Calculated properties

Ba2AuN (R-3m) | DFT (r2SCAN) (remark: doubtful) | harmonic average of the effective mass of holes over crystal directions 0.545 mₑ
ScBiO3 (P-3m1) | rSCAN | harmonic average of the effective mass of holes over crystal directions 1.024 mₑ
CClN (P4/nmm) | r2SCAN+D3(BJ) (remark: doubtful) | harmonic average of the effective mass of holes over crystal directions 4.522 mₑ
InBiSb2S3Te3 (Pm) | DFT (LDA) (remark: doubtful: the gap is so narrow that the bands may be inverted) | harmonic average of the effective mass of holes over crystal directions 0.412 mₑ
Ga3BP4 (Amm2) | DFT (r2SCAN) | harmonic average of the effective mass of holes over crystal directions 0.238 mₑ
AgIn2PSe2 (I-4m2) | r2SCAN+rVV10 (remark: doubtful: the gap is so narrow that the bands may be inverted) | harmonic average of the effective mass of holes over crystal directions 0.125 mₑ
Y2S3 (diyttrium trisulfide) (Ia-3) | DFT (r2SCAN) | harmonic average of the effective mass of holes over crystal directions 0.860 mₑ
CaCu2SiSe3Te (Amm2), Cm order with 41% unlike pairs | DFT-PBEsol | harmonic average of the effective mass of holes over crystal directions 0.434 mₑ | E − E(Cm order, 54% unlike pairs) 12.44 meV atom⁻¹
Hf2CN4 (P-3m1), (0001) biaxial strain, ε = +3% | DFT (r2SCAN) | harmonic average of the effective mass of holes over crystal directions 1.064 mₑ | elastic strain energy 20.63 meV atom⁻¹ | avg. in-plane stress (+ = tension) 8.521 GPa
LiTaTe2 (P63/mmc) | optB88-vdW | harmonic average of the effective mass of holes over crystal directions 0.900 mₑ | Voigt–Reuss–Hill shear modulus 35.08 GPa | VRH Young's modulus 87.09 GPa | elastic constant C11 114.7 GPa | elastic constant C12 33.94 GPa
C2H4N2S2 (P21/c), at a pressure of 3 GPa | vdW-DF2 (remark: doubtful) | harmonic average of the effective mass of holes over crystal directions 2.317 mₑ
Zr4Rh4SbAs3 (P-43m), ε_[001] = -0.75%, uniaxial | DFT (r2SCAN) | harmonic average of the effective mass of holes over crystal directions 0.364 mₑ | elastic strain energy 0.526 meV atom⁻¹ | uniaxial stress σ (positive in tension) -1.122 GPa